First-principles data

oxygen vacancy complexed with fluorine in the vicinity of the interface of amorphous Al2O3 with bixbyite-type In2O3(001), at a depth of 4.7 Å from interface 1 in bixbyite In2O3; HSE06 (remark: one site in one model; not checked against measurements); energy of the passivation reaction (products minus reactants), with the atomic chemical potential set by F2 molecules and EF at the centre of the gap of bixbyite In2O3 -3.65 eV; passivation reaction energy (negative if exothermic) from HF, releasing 1/2 H2 (Fermi level at mid-gap of bixbyite In2O3) -0.74 eV
process NbCl4(g) + e⁻ → NbCl3(g) + Cl⁺(g) + 2e⁻; PBE0-D3(BJ)//ωB97X-D3(BJ) (remark: not checked against measurements); thermochemical threshold at 0 K 17.10 eV
isolated neutral O–Se atom pair, ΔE = E_pair − ΣE_atom, lowest electronic state identified; scalar-relativistic r2SCAN (remark: not checked against measurements); interaction energy ΔE_int at 0.45 Å 763.3 eV; interaction energy ΔE_int at 0.5 Å 560.3 eV; interaction energy ΔE_int at 0.6 Å 321.3 eV; interaction energy ΔE_int at 0.7 Å 193.6 eV; interaction energy ΔE_int at 0.8 Å 114.2 eV; interaction energy ΔE_int at 0.9 Å 64.33 eV
OH-terminated amorphous SiO2 (4.1 OH nm⁻²), methanethiol adsorbed, 1.45 nm² of surface per supercell; ωB97M-V//r2SCAN+rVV10 (remark: not checked against measurements; one patch of a glass that a learned potential made; the slab has a lower form); molecular adsorption energy, E(surface + molecule) − E(surface) − E(molecule) -0.65 eV
one tungsten atom on an unsupported 1H-phase NbS2 monolayer with one sulfur vacancy on the upper side; rev-vdW-DF2 (remark: the same calculation in r2SCAN+rVV10 missed its lab check); transition-state energy for penetration relative to the free atom -5.12 eV; formation energy of the pass-through transition state, referenced to bulk W 3.62 eV; energy at the top of the pass-through path measured from the adatom state on the pristine monolayer 2.27 eV
an O vacancy in amorphous Ga-Zn oxide (Ga:Zn = 1:1), mean over samples, Fermi level at the conduction band minimum, against ½O2; HSE06 (remark: a learned potential made the glass; not checked against measurements); formation energy of the most favorable site in the +2 charge state 3.08 eV; formation energy of the most favorable site in the 0 charge state 2.91 eV
second TS of hydrolytic Ge–Si bond scission by H2O in aqueous GeH3-SiH3 (a molecular model of SiGe), 3 further explicit waters, in pure water, direct path with no adduct; at this point: 2 H transfers; B3LYP-D4/C-PCM; d(Ge–Si) for the bond to the leaving group 4.205 Å; magnitude of the imaginary vibrational frequency 973 cm⁻¹
bare platinum(111), reaction Hf(MeCp)2Me2 → C14H19Hf* + H* (by C-H scission; Hf(MeCp)2Me2 = dimethylbis(methylcyclopentadienyl)hafnium), 1.07 nm² of surface per supercell; RPBE//r2SCAN+rVV10 (remark: not checked against measurements; its electronic state is in doubt); reaction energy with the products still adsorbed, referenced to the separated reactants 0.91 eV
bare ruthenium(0001), reaction RuCp2 → C10H9Ru* + H* (by C-H scission; RuCp2 = bis(cyclopentadienyl)ruthenium), 1.01 nm² of surface per supercell; r2SCAN+rVV10; dTS(C–H) of the bond cleaved in the reaction 1.55 Å; lower limit on the imaginary-mode wavenumber at the TS 815 cm⁻¹; ZPE correction to the transition-state energy, relative to the separated reactants -0.27 eV
Heusler InAg2Li, (111)-oriented single crystal, current in the (111) plane at 90° to [10-1], completely diffuse boundary scattering at the surfaces; r2SCAN + a Boltzmann size-effect model (remark: not checked against measurements; its bulk resistivity comes from a calculation that missed its lab check); resistivity of a 5 nm wide square wire at 295 K 24.8 μΩ cm; resistivity of a 10 nm wide square wire at 295 K 16.0 μΩ cm; resistivity of a 20 nm wide square wire at 295 K 11.6 μΩ cm
clean α-Al2O3(0001) surface, Zn atom (in C2H5Zn; bonded to C, and to 3 O of the surface) of reacted ZnEt2 (split into C2H5Zn (on O) and C2H5 (on Al)), adsorbed at an areal density of 0.73/nm²; r2SCAN ΔSCF on r2SCAN+rVV10 geometries (remark: not checked against measurements; other products may be lower); core-level Zn 2p3/2 binding-energy shift (relative to Zn bonded to 2 C in gaseous ZnEt2) -1.73 eV; initial-state part of the Zn 2p3/2 shift (relative to Zn bonded to 2 C in gaseous ZnEt2) -1.00 eV; final-state (screening) part of the Zn 2p3/2 shift (relative to Zn bonded to 2 C in gaseous ZnEt2) -0.73 eV
AlH(CH3)Cl/RuAl(100) (Al-terminated); detailed balance with unit sticking on RPBE//rev-vdW-DF2 (remark: the same calculation in rev-vdW-DF2 missed its lab check on binding energies); log10(kd/s⁻¹) for desorption at 200 °C 1.8; log10(kd/s⁻¹) for desorption at 300 °C 4.6; log10(kd/s⁻¹) for desorption at 400 °C 6.5
Si(100)-(2×1):Br with one Br on each dimer atom, etch step (*Si)2(*SiBr)SiBr + HBr(g) → (*Si)(*SiBr)SiBr2 + *SiH (HBr breaking the Si-Si back bond), periodic surface cell, 1.18 nm² in area; transition-state theory on rev-vdW-DF2//r2SCAN+rVV10 (remark: r2SCAN+rVV10 missed its lab check on barriers; a higher saddle may lie on the way; other bonds change too); log10 of the reaction rate per free site (s⁻¹) from the gas at 1 Torr and 25 °C -29.3; log10 of the reaction rate per free site (s⁻¹) from the gas at 1 Torr and 250 °C -15.6; log10 of the reaction rate per free site (s⁻¹) from the gas at 1 Torr and 600 °C -8.2; log10(k/s⁻¹) from the adsorbed state at 25 °C -22.6; log10(k/s⁻¹) from the adsorbed state at 250 °C -8.0
zinc blende BAs, Ti substitutional on B (Ti_B), charge 0, spin moment 1 μB, Ti off-site after relaxation, vacancy–interstitial-like geometry, n_def = 1×10^20 cm^-3; HSE06 (partly with r2SCAN force constants) + T-matrix and Boltzmann transport (remark: the same calculation in r2SCAN missed its lab check; leaves out scattering by the defect's spin or reorientation; rough, as its electronic state depends on the k-points); κph at T = 200 K 116 W/mK; κph at T = 400 K 70.0 W/mK; κph at T = 600 K 55.5 W/mK
a shorted capacitor of polar (Pca21) HfO2 (001) between Mo(110) electrodes, 6 cation planes thick, bcc Mo strained to fit the film, abrupt single-domain model, polarization counted from cubic fluorite; PBEsol on r2SCAN+rVV10 geometries (remark: the same calculation in r2SCAN+rVV10 missed its lab check; the film is so thin that its interfaces distort its middle; includes any change in the interface's bonding); change in the interfacial barrier EC − EF on ferroelectric switching (P away from minus toward the electrode) -0.19 eV
OH-terminated amorphous HfO2 (6.7 OH nm⁻²), tetrakis(tert-butoxo)hafnium adsorbed, 2.39 nm² surface unit cell, gas-phase pressure of 10 Pa; transition-state theory on HSE06-D3(BJ)//r2SCAN+rVV10 (remark: not checked against measurements; one patch of a glass that a learned potential made); log10(equilibrium coverage) of the molecularly adsorbed species at 250 °C, as a fraction of sites and with reactions neglected 0.0